DFT results

We ran r²SCAN on monoclinic La8IrIn2 [C2/m, #12] and found that its elastic stiffness C44 is 6.9 GPa, its elastic stiffness C55 is 17.7 GPa, its elastic stiffness C66 is 17.8 GPa, its elastic stiffness C15 is -6.4 GPa, its elastic stiffness C25 is 7.3 GPa and its elastic stiffness C35 is 2.7 GPa.
When MnNbVO6 [Cm] is calculated with r2SCAN+U, the elastic stiffness C11 is 175 GPa, the elastic stiffness C12 is 85.9 GPa, the elastic stiffness C13 is 70.6 GPa, the elastic stiffness C22 is 254 GPa, the elastic stiffness C23 is 73.2 GPa and the elastic stiffness C33 is 131 GPa.
When triclinic NaMg2(SO3)2(OH)·H2O [P-1, #2] is calculated with r2SCAN+rVV10, the elastic stiffness C11 is 150 GPa, the elastic stiffness C12 is 33.8 GPa, the elastic stiffness C13 is 26.8 GPa, the elastic stiffness C22 is 71.5 GPa, the elastic stiffness C23 is 37.1 GPa and the elastic stiffness C33 is 94.2 GPa.
When AgPdCl2F4 [P-1] is calculated with r²SCAN, the elastic stiffness C44 is 30.2 GPa, the elastic stiffness C55 is 11.4 GPa, the elastic stiffness C66 is 11.4 GPa, the elastic stiffness C14 is -14.4 GPa, the elastic stiffness C15 is -2.3 GPa and the elastic stiffness C16 is 3.7 GPa.
We ran r2SCAN+rVV10 on orthorhombic SbSI (antimony sulfide iodide) [Pnma, #62] (remark: elastically unstable) and found that its elastic stiffness C11 is 26.4 GPa, its elastic stiffness C12 is 12.0 GPa, its elastic stiffness C13 is 11.8 GPa, its elastic stiffness C22 is 55.1 GPa, its elastic stiffness C23 is 5.0 GPa and its elastic stiffness C33 is 27.8 GPa.
We ran r²SCAN on cubic SrLaPt4 [F-43m, #216] and found that its elastic stiffness C11 is 203 GPa, its elastic stiffness C12 is 115 GPa and its elastic stiffness C44 is 65.6 GPa.
When triclinic C7H9CoNO7 [P-1, #2] is calculated with r2SCAN+U+rVV10, the elastic stiffness C44 is 14.0 GPa, the elastic stiffness C55 is 10.9 GPa, the elastic stiffness C66 is 42.9 GPa, the elastic stiffness C14 is -0.7 GPa, the elastic stiffness C15 is 5.9 GPa and the elastic stiffness C16 is -9.0 GPa.
We ran r2SCAN+rVV10 on monoclinic SrLa5Sb6 [C2/m, #12] and found that its elastic stiffness C44 is 40.1 GPa, its elastic stiffness C55 is 39.9 GPa, its elastic stiffness C66 is 27.3 GPa, its elastic stiffness C15 is -18.1 GPa, its elastic stiffness C25 is 18.3 GPa and its elastic stiffness C35 is -0.1 GPa.
We ran r²SCAN on cubic CuBC4N4 (copper(I) tetracyanoborate) [P-43m, #215] and found that its elastic stiffness C11 is 74.0 GPa, its elastic stiffness C12 is 65.1 GPa and its elastic stiffness C44 is 10.4 GPa.
We ran r²SCAN on tetragonal CeFe2Ge2 [I4/mmm, #139] and found that its elastic stiffness C11 is 166 GPa, its elastic stiffness C12 is 82.2 GPa, its elastic stiffness C13 is 66.2 GPa, its elastic stiffness C33 is 176 GPa, its elastic stiffness C44 is 50.1 GPa and its elastic stiffness C66 is 81.5 GPa.
We ran r2SCAN+U on monoclinic MnP4O11 [P21/c, #14] and found that its elastic stiffness C46 is 2.9 GPa.
We ran r²SCAN on tetragonal MnNi3Al4 [P4/mmm, #123] and found that its elastic stiffness C11 is 199 GPa, its elastic stiffness C12 is 101 GPa, its elastic stiffness C13 is 115 GPa, its elastic stiffness C33 is 177 GPa, its elastic stiffness C44 is 132 GPa and its elastic stiffness C66 is 122 GPa.
When monoclinic Bi2SiO5 (bismuth metasilicate) [C2/c, #15] is calculated with r²SCAN, the elastic stiffness C46 is 0.4 GPa.
When Ca3YB24 [Cmmm] is calculated with r²SCAN, the elastic stiffness C11 is 466 GPa, the elastic stiffness C12 is 10.9 GPa, the elastic stiffness C13 is 10.8 GPa, the elastic stiffness C22 is 283 GPa, the elastic stiffness C23 is 192 GPa and the elastic stiffness C33 is 283 GPa.
When LiMnTiF6 [P321] is calculated with r2SCAN+U, the elastic stiffness C11 is 113 GPa, the elastic stiffness C12 is 60.9 GPa, the elastic stiffness C13 is 66.7 GPa, the elastic stiffness C33 is 119 GPa, the elastic stiffness C44 is 46.7 GPa and the elastic stiffness C14 is 7.1 GPa.
We ran r2SCAN+rVV10 on monoclinic InSb2S4Cl [C2/m, #12] and found that its elastic stiffness C44 is 17.8 GPa, its elastic stiffness C55 is 21.5 GPa, its elastic stiffness C66 is 32.6 GPa, its elastic stiffness C15 is 12.3 GPa, its elastic stiffness C25 is 7.9 GPa and its elastic stiffness C35 is -0.5 GPa.
When tetragonal AlVAsO6 [P42nm, #102] is calculated with r2SCAN+U, the elastic stiffness C11 is 353 GPa, the elastic stiffness C12 is 191 GPa, the elastic stiffness C13 is 165 GPa, the elastic stiffness C33 is 534 GPa, the elastic stiffness C44 is 168 GPa and the elastic stiffness C66 is 254 GPa.
When triclinic CrVO3 [P1, #1] is calculated with r2SCAN+U, the elastic stiffness C45 is -1.3 GPa, the elastic stiffness C46 is -3.0 GPa and the elastic stiffness C56 is 2.6 GPa.
When Zr2TeSe3 [C2/m] is calculated with r2SCAN+rVV10, the elastic stiffness C46 is -10.0 GPa.
We ran r2SCAN+rVV10 on triclinic C7H10N2O2 [P-1, #2] and found that its elastic stiffness C11 is 42.0 GPa, its elastic stiffness C12 is 4.7 GPa, its elastic stiffness C13 is 6.0 GPa, its elastic stiffness C22 is 19.9 GPa, its elastic stiffness C23 is 15.4 GPa and its elastic stiffness C33 is 25.7 GPa.
We ran r2SCAN+rVV10 on monoclinic Tl2ZnI4 [P21, #4] and found that its elastic stiffness C46 is -0.6 GPa.
We ran r2SCAN+rVV10 on K3SrCe2S6 [C2/m] and found that its elastic stiffness C46 is 8.4 GPa.
When monoclinic Co3Mn3Ti2O16 [Cm, #8] is calculated with r2SCAN+U, the elastic stiffness C11 is 294 GPa, the elastic stiffness C12 is 97.6 GPa, the elastic stiffness C13 is 96.8 GPa, the elastic stiffness C22 is 301 GPa, the elastic stiffness C23 is 95.8 GPa and the elastic stiffness C33 is 217 GPa.
We ran r2SCAN+U on LaTi(PO4)2 [C2] and found that its elastic stiffness C11 is 103 GPa, its elastic stiffness C12 is 51.1 GPa, its elastic stiffness C13 is 46.6 GPa, its elastic stiffness C22 is 193 GPa, its elastic stiffness C23 is 98.5 GPa and its elastic stiffness C33 is 158 GPa.